Simulation summary

When SnSc2Te4 (tin scandium telluride) (R-3m) is calculated with rev-vdW-DF2 (remark: doubtful), the average electron effective mass is 1.30 mₑ.

We ran LDA on In3Se2S (Cm) and found that its average electron effective mass is 0.07 mₑ.

We ran GGA-PBE on Hf2ZrSiSe8 (Cm) and found that its average electron effective mass is 0.40 mₑ.

We ran GGA-PBEsol on GeSi5N8 (R-3m) (at 9 GPa) and found that its average electron effective mass is 0.33 mₑ.

When Ge3Si3N8 (R3) (+1% uniaxial strain along [0001]) is calculated with GGA-PBE, the average electron effective mass is 0.33 mₑ.

When ordered Sn0.125Si0.875C (Pm) is calculated with GFN1-xTB (tight binding), the average electron effective mass is 0.54 mₑ.

When K2GeF6 (P-3m1) (+1.5% uniaxial strain along [0001]) is calculated with LDA, the average electron effective mass is 0.66 mₑ.

When Li4YTaO6 (lithium yttrium tantalum oxide) (C2) (uniaxial [100] strain of +2.4%, laterally clamped) is calculated with GGA-PBEsol, the average electron effective mass is 0.85 mₑ.

We ran GGA-PBEsol on BaPbZr2O6 (barium lead zirconium oxide) (I4mm) (remark: doubtful) and found that its average electron effective mass is 0.58 mₑ.

We ran PBE+D3(BJ) on W3MoS6Se2 (P3m1) and found that its average electron effective mass is 0.68 mₑ.

When WSeO6 (P2_1) (in the unit cell of WMoO6) is calculated with r²SCAN, the average electron effective mass is 1.04 mₑ.

When ordered Sn0.25Si0.75C (P-43m) (ε_[111] = -0.8%, uniaxial) is calculated with r²SCAN, the average electron effective mass is 0.51 mₑ.

When Li2CdSiSe4 (I-4) is calculated with GGA-PBEsol, the average electron effective mass is 0.25 mₑ.

We ran GGA-PBE on Pb2TiSnO6 (lead titanium tin oxide) (Pmm2) and found that its average electron effective mass is 0.58 mₑ.

We ran r²SCAN on Y2ZnP2Br2 (R3m) and found that its average electron effective mass is 0.26 mₑ.

We ran LAK on KScTi2O6 (potassium scandium titanium oxide) (Amm2) (in the unit cell of KScZr2O6) and found that its average electron effective mass is 2.67 mₑ.